DFT results

## monoclinic KTiO$_{3}$ (C2/m)
PBEsol results
remark: doubtful
reciprocal of the direction-averaged inverse hole effective mass: 3.092 m_0

## SrZn2P2 (P-3m1), at 12 GPa
PBEsol+D3(BJ) results
reciprocal of the direction-averaged inverse hole effective mass: 0.213 m_0

## monoclinic Zn$_{3}$STe$_{2}$ (Cc)
optB86b-vdW results
reciprocal of the direction-averaged inverse hole effective mass: 0.249 m_0

## rhombohedral MnPtBr$_{6}$ (R$\bar{3}$)
r2SCAN results
remark: not the ground state; doubtful
reciprocal of the direction-averaged inverse hole effective mass: 2.606 m_0

## Mg2VO3 (C2/m)
HSE06 results
remark: doubtful
reciprocal of the direction-averaged inverse hole effective mass: 2.645 m_0

## HfZrTiS6 (R3)
r2SCAN+D3(BJ) results
reciprocal of the direction-averaged inverse hole effective mass: 0.695 m_0

## LaLuSe3 (Pnma)
SG4 results
reciprocal of the direction-averaged inverse hole effective mass: 0.357 m_0

## Na2HgSiSe4 (I-42m)
TASK results
reciprocal of the direction-averaged inverse hole effective mass: 0.958 m_0

## orthorhombic SrLaLiSSe$_{2}$ (Cmcm)
r2SCAN+D3(BJ)-ATM results
reciprocal of the direction-averaged inverse hole effective mass: 0.784 m_0

## monoclinic ordered Ga$_{0.4}$Al$_{0.6}$As (Cm)
PBEsol results
reciprocal of the direction-averaged inverse hole effective mass: 0.171 m_0
isotropic shear modulus μ (Hill approximation): 40.16 GPa
VRH Young's modulus: 101.5 GPa
Poisson's ratio (Hill): 0.264
empirically estimated Vickers hardness: 6.063 GPa

## monoclinic ordered CdSiP$_{1.5}$As$_{0.5}$ (C2)
mTASK results
reciprocal of the direction-averaged inverse hole effective mass: 0.310 m_0

## monoclinic CuAlSSe (Cc)
LDA results
reciprocal of the direction-averaged inverse hole effective mass: 0.453 m_0

## tetragonal LiCuInGaTe$_{4}$ (I$\bar{4}$)
GAM results
reciprocal of the direction-averaged inverse hole effective mass: 0.307 m_0
highest zone-center phonon frequency of the computed cell: 294.3 cm⁻¹

## trigonal Cs$_{3}$FCl$_{2}$ (P$\bar{3}$m1)
r2SCAN results
remark: doubtful
reciprocal of the direction-averaged inverse hole effective mass: 2.603 m_0

## trigonal In$_{4}$Ga$_{2}$P$_{3}$As$_{3}$ (P3m1)
rSCAN results
reciprocal of the direction-averaged inverse hole effective mass: 0.102 m_0

## Sr3Be3SbAs2H3 (R3)
r2SCAN-L results
reciprocal of the direction-averaged inverse hole effective mass: 0.780 m_0
mixing enthalpy with respect to P3m1 SrBeAsH and P3m1 SrBeSbH: 7.965 meV per atom